DFT results

Crystal	Symmetry	Case	observed	Theory	Result
GaB$_{2}$NP$_{2}$	P3m1	on the lattice of GaB2NAs2	-	GGA-PBEsol	stiffness matrix element C13 14.52 GPa; stiffness matrix element C33 282.8 GPa; stiffness matrix element C44 96.37 GPa; Poisson's ratio ν$_{H}$ in the Hill approximation 0.099; polycrystalline longitudinal elastic wave velocity v$_{l}$ 8.408 km s⁻¹; polycrystalline transverse sound velocity 5.611 km s⁻¹
lanthanum oxide	Pnma	-	La2O3 (P-3m1): Debye temperature 433 K	GGA-PBEsol	Θ$_{D}$ (elastic) 339.6 K
PtPd$_{2}$Tl	P4/mmm	+1.6% biaxial strain in the (001) plane	-	GGA-PBEsol	N(E) within ~0.2 eV of E$_{F}$ 0.808 states/eV per atom; mean Fermi velocity ⟨v$_{F}$⟩ 3.473 10⁵ m/s; strain energy E$_{s}$ 2.240 meV atom⁻¹; mean in-plane stress σ$_{∥}$ (positive = tensile) 1.659 GPa
Sr5PbS6	P-31m	-	-	r²SCAN	electron effective mass m* 1.01 m_e
RhCo$_{2}$Ni$_{8}$	C2/m	-0.8% biaxial strain in the (010) plane	-	GGA-PBEsol	N(E) within ~0.4 eV of E$_{F}$ 1.339 states/eV per atom; spin polarisation in the vicinity of the Fermi level -52.55 %; largest local spin magnetic moment μ$_{spin}$ 1.721 μ_B; strain energy E$_{s}$ 1.385 meV atom⁻¹; mean in-plane stress σ$_{∥}$ (positive = tensile) -2.454 GPa
Ga5Al3Te3Se5	P3m1	-	-	r2SCAN+D3(BJ)	hole effective mass m$_{h}$* harmonically averaged over directions 0.300 m_e
Hf$_{2}$Co$_{2}$Cu	P4/mbm	-	-	PET-OMat-S (machine-learned potential)	ΔH$_{f}$ -0.28 eV/atom
Fe4CoNi3	P4mm	+1% biaxial strain in the (100) plane	-	GGA-PBEsol	magnetic moment per atom 1.65 Bohr magnetons per atom